DFT results

We ran DFT-PBE on BaLaScO₄ in Cmcm, no. 63 and found that its heat of formation is -3.26 eV/atom.

When Tl₂O₂(CO₃) in Fmm2, no. 42 is calculated with r2SCAN+rVV10, the heat of formation is -1.01 eV/atom.

When KSbF6 in Cmcm is calculated with DFT-PBE, the heat of formation is -2.53 eV/atom.

When CuVS₂ in P6₃mc, no. 186 (spin-unpolarized) is calculated with DFT-r2SCAN, the heat of formation is -0.81 eV/atom.

When Sm₂MgN₄S in P4/nmm, no. 129 is calculated with r2SCAN+rVV10, the heat of formation is -1.30 eV/atom.

When MnB₄ in P2₁/c, no. 14 is calculated with DFT-PBE, the heat of formation is -0.29 eV/atom.

We ran DFT-PBE on Os3Ir in P63/mmc and found that its heat of formation is -0.01 eV/atom.

We ran DFT-r2SCAN on Pb₂TiTcO₆ in Imm2, no. 44 and found that its heat of formation is -1.95 eV/atom.